When the recoil ejection of Cl from the surface of MoS₂ monolayer with 2.9 added Cl atoms/nm² (PKA: outermost Cl with 1 Cl–Mo bond to the surface, direction: outward normal, cell: 1.40 nm², temperature: 0 K) is calculated with DFT (r2SCAN), the Cl–Mo internuclear separation for the bond holding it to the surface before the recoil is applied is 2.33 Å, the Bader partial charge on the recoil chlorine atom before it is kicked is -0.45 e and the mean Bader charge on the bonded Mo neighbors before the kick is 1.59 e.